monoclinic Ti4TaNb3C8 (No. 12), V(Ti)⁰ (site 2 of 2), calculated in a cell of 48 atoms by HSE06 → electronic DOS in a window of about ±0.4 eV centered on the Fermi energy 0.212 states/eV per atom
Nb8Fe (Fmmm), (010) surface, 4.8 Å film by PBEsol → electron work function 3.9 eV
tetragonal Y4RuCu3 (No. 123), (110) surface, 4.8 Å thick layer by r²SCAN+SOC (remark: doubtful: it includes the strain energy of another functional's geometry) → γ_surf 1.2 J/m²
rhombohedral FeCo2 (No. 160), Ir(Co) (16-fold site), 1/16 substitution by r2SCAN → electronic DOS in a window of about ±0.4 eV centered on the Fermi energy 0.768 states/eV per atom, spin polarization near EF -65.28 %, net μ_spin per cell 50.91 μ_B, maximum site-projected spin moment 3.155 μ_B
rhombohedral Ti2Pt3Zn2 (No. 166), (10-11) surface, 11.2 Å thick layer by r²SCAN+SOC → electronic DOS in a window of about ±0.2 eV centered on the Fermi energy 0.512 states/eV per atom
cubic Cu3SbSe4 (No. 215), P(Se), 1/16 substitution by vdW-DF-cx (remark: doubtful: it includes the strain energy of another functional's geometry) → substitution energy 0.6 eV
orthorhombic Ni5Ge (No. 67), (110) surface, 6.0 Å thick layer by r2SCAN → net magnetic moment μ 0.5 μ_B/atom
monoclinic Ca2CoTeO6 (No. 14), In(Ca), 1/8 substitution by HSE06 (remark: doubtful: it includes the strain energy of another functional's geometry) → substitution energy 5.7 eV